{"formula": "CaIn2", "sg": "R-3m", "xc": "AM05", "density of states within about 0.2 eV of the Fermi level [states/eV per atom]": 0.472, "mean Fermi velocity [10⁵ m/s]": 7.043}
{"formula": "RuTi2O6", "sg": "P312", "case": "(0001) in-plane biaxial strain of +1.5%", "xc": "GGA-PBEsol", "volume [Å³/atom]": 10.3}
{"formula": "Ba4BiO6", "sg": "R-3c", "case": "+1.2% biaxial strain in the (10-10) plane", "xc": "MACE-MPA-0 (machine-learned potential)", "energy relative to the unstrained cell [meV/atom]": 2.050, "mean in-plane stress, positive in tension [GPa]": 1.344}
{"formula": "CdZnSSe", "sg": "P63mc", "xc": "MACE-MPA-0 (machine-learned potential)", "formation energy [eV/atom]": -0.69}
{"formula": "YPdAl5", "sg": "P4/mmm", "case": "-1% uniaxial deformation along [100]", "xc": "HSE06", "calculated band gap [eV]": 0.00}
{"formula": "Ni6CuAgGa4", "sg": "I4/mmm", "case": "(100) in-plane biaxial strain of +1%", "xc": "HSE06", "density of states within about 0.4 eV of the Fermi level [states/eV per atom]": 0.328, "energy relative to the unstrained cell [meV/atom]": 2.035, "mean in-plane stress, positive in tension [GPa]": 2.468}
{"formula": "BiPTe2S4", "sg": "P1", "xc": "GGA-PBEsol", "volume [Å³/atom]": 27.3}
{"formula": "Na2CuSbS4", "sg": "Fmm2", "xc": "r²SCAN", "calculated band gap [eV]": 0.95}